First-principles data

r2SCAN meta-GGA gives Cs3Mo2O6F3 [P63/mmc, No. 194] a one-dimensional r.m.s. amplitude of vibration of cesium atoms at 298 K of 0.147 Å, a one-dimensional r.m.s. amplitude of vibration of molybdenum atoms at 298 K of 0.116 Å, a one-dimensional r.m.s. amplitude of vibration of oxygen atoms at 298 K of 0.149 Å and a one-dimensional r.m.s. amplitude of vibration of fluorine atoms at 298 K of 0.135 Å. r2SCAN+U predicts that Sr2BiNiO6 [I4/m, No. 87] has a one-dimensional r.m.s. amplitude of vibration of strontium atoms at 298 K of 0.086 Å, a one-dimensional r.m.s. amplitude of vibration of bismuth atoms at 298 K of 0.058 Å, a one-dimensional r.m.s. amplitude of vibration of nickel atoms at 298 K of 0.062 Å and a one-dimensional r.m.s. amplitude of vibration of oxygen atoms at 298 K of 0.096 Å. r2SCAN meta-GGA gives KLiTmF5 [P21/c, No. 14] a one-dimensional r.m.s. amplitude of vibration of potassium atoms at 298 K of 0.114 Å, a one-dimensional r.m.s. amplitude of vibration of lithium atoms at 298 K of 0.120 Å, a one-dimensional r.m.s. amplitude of vibration of thulium atoms at 298 K of 0.076 Å and a one-dimensional r.m.s. amplitude of vibration of fluorine atoms at 298 K of 0.110 Å. r2SCAN meta-GGA predicts that Eu(OH)I [C2/m, No. 12] has a one-dimensional r.m.s. amplitude of vibration of europium atoms at 298 K of 0.135 Å, a one-dimensional r.m.s. amplitude of vibration of oxygen atoms at 298 K of 0.136 Å, a one-dimensional r.m.s. amplitude of vibration of hydrogen atoms at 298 K of 0.215 Å and a one-dimensional r.m.s. amplitude of vibration of iodine atoms at 298 K of 0.144 Å. r2SCAN+rVV10 gives Rb2ZnGeSe4 [I-42m, No. 121] a one-dimensional r.m.s. amplitude of vibration of rubidium atoms at 298 K of 0.136 Å, a one-dimensional r.m.s. amplitude of vibration of zinc atoms at 298 K of 0.128 Å, a one-dimensional r.m.s. amplitude of vibration of germanium atoms at 298 K of 0.107 Å and a one-dimensional r.m.s. amplitude of vibration of selenium atoms at 298 K of 0.115 Å. r2SCAN+rVV10 gives BaS3 (barium trisulfide) [P21212, No. 18] a one-dimensional r.m.s. amplitude of vibration of barium atoms at 298 K of 0.118 Å and a one-dimensional r.m.s. amplitude of vibration of sulfur atoms at 298 K of 0.128 Å. r2SCAN meta-GGA predicts that Lu3AlO6 [Cmc21, No. 36] has a one-dimensional r.m.s. amplitude of vibration of lutetium atoms at 298 K of 0.062 Å, a one-dimensional r.m.s. amplitude of vibration of aluminum atoms at 298 K of 0.063 Å and a one-dimensional r.m.s. amplitude of vibration of oxygen atoms at 298 K of 0.073 Å. r2SCAN meta-GGA gives Gd3NbO7 [P-1, No. 2] a one-dimensional r.m.s. amplitude of vibration of gadolinium atoms at 298 K of 0.069 Å, a one-dimensional r.m.s. amplitude of vibration of niobium atoms at 298 K of 0.065 Å and a one-dimensional r.m.s. amplitude of vibration of oxygen atoms at 298 K of 0.088 Å.